{"compound": "Ag5 Au1 Ti2", "space_group": "Cmmm, no. 65", "method": "DFT-PBEsol", "remark": "doubtful: the cell and its end members may not have kept one structure", "formation energy referenced to the I4/mmm phases of TiAu₃ and TiAg₃ [meV per atom]": -7.853}